Calculated properties

Within r²SCAN, Y₃Nb₃Ru₁₀B₄ in Amm2, orthorhombic is found to have a formation enthalpy of -0.52 eV/atom.
Within r²SCAN, Fe₇B₃ in P6₃mc, hexagonal is found to have an elastic stiffness constant C11 of 325 GPa, an elastic stiffness constant C12 of 149 GPa, an elastic stiffness constant C13 of 158 GPa, an elastic stiffness constant C33 of 346 GPa and an elastic stiffness constant C44 of 108 GPa.
Within r²SCAN, Ni₆SnTe₂ in I4mm, tetragonal is found to have a NN Ni–Te separation of 2.47 angstrom, a smallest nickel–nickel separation d_min of 2.59 angstrom and a NN Ni–Sn separation of 2.59 angstrom.
Ni₂PtAu in P4/nmm, tetragonal was studied in r²SCAN, where its saturation magnetic polarisation Js equals 0.40 T and its spin polarization at the Fermi level equals -62 %.
HfFe₂Si₂ in Pbcm, orthorhombic was studied in r²SCAN, where its elastic stiffness constant C44 equals 103 GPa, its elastic stiffness constant C55 equals 63.8 GPa and its elastic stiffness constant C66 equals 100 GPa.
Ca₂CuZn₃Ga₄ in P4̄m2, tetragonal was studied in r²SCAN, where its n(Ga 4p) per atom summed over filled states equals 3.0 and its barycentre of the filled part of the Ga 4p band referenced to the Fermi energy equals -2.68 eV.
Ba₂LaCrO₆ in C2/m, monoclinic was studied in r²SCAN+U, where its volumetric mass density equals 6.21 g cm⁻³.
Sr₆CdZr(BO₃)₆ in R3̄, rhombohedral was studied in r²SCAN, where its elastic stiffness constant C15 equals 11.0 GPa.
Within r²SCAN+rVV10, Au₂SbTe₂ in P3̄m1, trigonal is found to have an interband part of Im ε(ω) at a photon energy of 3 eV of 10 and an interband part of Im ε(ω) at a photon energy of 5 eV of 6.9.
Within r²SCAN, ordered Ba₀.₅Ca₀.₅Si in Pmc2₁, orthorhombic is found to have a bulk resistivity times mean free path along the axis where the product is largest of 81.1 ×10⁻¹⁶ Ω m².
Hf₆AuGa in Pm3̄, cubic was studied in r²SCAN, where its formation enthalpy equals -0.27 eV/atom.
Ruddlesden-Popper K₃Mn₂F₇ was studied in r²SCAN+U, where its modulus of rigidity (G) equals 24.9 GPa, its Young's modulus equals 64.9 GPa, its negative ratio of transverse to axial strain equals 0.30, its volumetric mass density equals 3.17 g cm⁻³, its bulk modulus of elasticity equals 54.9 GPa and its Ranganathan–Ostoja-Starzewski anisotropy index equals 0.47.
Pd3Pt4Al2 in C2/m was studied in r²SCAN, where its width of the hyperbolic region equals 0.00 eV and its average imaginary part of the interband relative permittivity (800–2500 nm) equals 49.
Within r²SCAN, SrNiAuSn₂ in P4/nmm, tetragonal is found to have a Fermi-level DOS projected onto Sr 4d orbitals (per eV per Sr atom) of 0.40, a Fermi-level DOS projected onto Ni 3d orbitals (per eV per Ni atom) of 0.42, a Fermi-level DOS projected onto Au 5d orbitals (per eV per Au atom) of 0.10, a Fermi-level DOS projected onto Sn 5s orbitals (per eV per Sn atom) of 0.044 and a Fermi-level DOS projected onto Sn 5p orbitals (per eV per Sn atom) of 0.44.
CsAgFeCl6 in C2 was studied in r²SCAN+U+rVV10, where its formation enthalpy equals -1.14 eV/atom.
Within r²SCAN, PtCu₅Zn₆ in Cmmm, orthorhombic is found to have an ε1 at 633 nm of -15 and an imaginary part of the dielectric function at 633 nm of 3.6.
Within r²SCAN, CaMoN₂ in P6₃/mmc, hexagonal is found to have a n(Mo 4d) per atom summed over filled states of 4.3, a DOS-weighted average of E − E_VBM over occupied Mo 4d states of -4.41 eV, a n(N 2p) per atom summed over filled states of 4.3 and a DOS-weighted average of E − E_VBM over occupied N 2p states of -4.84 eV.
Within r²SCAN, Li₂CaIn in Fm3̄m, cubic is found to have a wavelength of the dip in R(λ) of 440 nm and a minimum reflectance of the dip of 42 %.
CsCaVS₄ in P2₁/m, monoclinic was studied in r²SCAN+rVV10, where its effective hole mass parallel to b equals 0.53 m0, its hole mass 2° off the a-axis equals 2.3 m0 and its mh* (2° from c*) equals 24 m0.
barium dodecahydro-closo-dodecaborate (BaB₁₂H₁₂) in P31c, trigonal was studied in r²SCAN, where its effective mass of electrons equals 1.00 m0.
Within r²SCAN+rVV10, Cs₃AsSe₄ in Pnma, orthorhombic is found to have a NN As–Se separation of 2.32 angstrom and a NN Cs–Se separation of 3.50 angstrom.
Ba₃YMg₄ in P4/mmm, tetragonal was studied in r²SCAN, where its width of the hyperbolic region equals 0.00 eV and its average imaginary part of the interband relative permittivity (800–2500 nm) equals 29.
Within r²SCAN, HfRh in Pnma, orthorhombic is found to have an average imaginary part of the interband relative permittivity (800–2500 nm) of 40.
ScIrSn in P6̄2m, hexagonal was studied in r²SCAN, where its width of the hyperbolic region equals 0.22 eV and its average imaginary part of the interband relative permittivity (800–2500 nm) equals 12.